{"formula": "Al2SeO6", "sg": "Pnnm", "xc": "r2SCAN", "bulk modulus B [GPa]": 178}
{"formula": "Rh2HfMg", "sg": "P4/mmm", "xc": "r2SCAN", "bulk modulus B [GPa]": 153}
{"formula": "CuIrLi", "sg": "C2/m", "xc": "r2SCAN", "bulk modulus B [GPa]": 158}
{"formula": "SnPb", "sg": "F-43m", "xc": "r²SCAN+rVV10", "bulk modulus B [GPa]": 37}